- CdZnS2 (R3m): PBEsol on HSE06 bands + spin-orbit coupling (remark: doubtful) electron mobility averaged over all directions at 300 K 409.0 cm2/V·s, electron mobility perpendicular to the c axis at 300 K 396.7 cm2/V·s, μ_e along c at 300 K 433.6 cm2/V·s, longitudinal electron mobility (parallel to stress, 300 K) 433.6 cm2/V·s, mean electron mobility transverse to the applied stress at 300 K 396.7 cm2/V·s, one-third of the trace of the hole mobility tensor at 300 K 34.25 cm2/V·s
- ordered Mg0.5Cd0.5Se (P-4m2): PBEsol on HSE06 bands + spin-orbit coupling electron mobility averaged over all directions at 300 K 379.7 cm2/V·s, electron mobility perpendicular to the c axis at 300 K 384.7 cm2/V·s, μ_e along c at 300 K 369.8 cm2/V·s, one-third of the trace of the hole mobility tensor at 300 K 27.74 cm2/V·s, μ_h in the basal plane at 300 K 30.03 cm2/V·s, out-of-plane (c-axis) hole mobility at 300 K 23.17 cm2/V·s
- ordered Ge0.5Si0.5O2 (Cmmm): PBEsol on HSE06 bands + spin-orbit coupling electron mobility averaged over all directions at 300 K 349.0 cm2/V·s
- Al2NP (Cm), -3% uniaxial strain along [100]: PBEsol on HSE06 bands + spin-orbit coupling electron mobility averaged over all directions at 300 K 484.6 cm2/V·s, longitudinal electron mobility (parallel to stress, 300 K) 364.9 cm2/V·s, mean electron mobility transverse to the applied stress at 300 K 544.4 cm2/V·s, one-third of the trace of the hole mobility tensor at 300 K 100.6 cm2/V·s, hole mobility along the stress direction at 300 K 48.36 cm2/V·s, average μ_h normal to the stress axis at 300 K 126.7 cm2/V·s